[r2SCAN+rVV10] Si(100)-(2×1), with one OH and one H on each dimer, and every OH on the same side of the row, etch step (*Si)2(*SiH)Si(OH) + HF(g) + HF(g) → (*Si)(*SiH)SiF(OH) + *SiH + HF(g) (HF breaking the Si-Si back bond, with a second HF as the proton's relay), 1.18 nm² cell: new Si–F bond length in the product = 1.62 Å, new Si–H bond length in the product = 1.48 Å
[r2SCAN+rVV10] amorphous SiO₂ surface with 4.1 OH nm⁻², etch step (*O)3Si(OH) + HF(g) + H2O(g) → (*O)2SiF(OH) + *OH + H2O(g) (HF breaking the Si-O back bond, with H2O as the proton's relay), site with one Si atom initially bonded to four O atoms (1.59, 1.61, 1.64, 1.65 Å), 1.45 nm² surface cell (remark: one patch of a glass that a learned potential made; one site of one small amorphous model; the surface is metastable, as it has a lower form): new Si–F bond length in the product = 1.58 Å, new O–H bond length in the product = 0.97 Å